Simulation summary

At the DFT (PBEsol) level, Sc5Co4Si [P4/mmm] shows a bulk modulus of 116 GPa.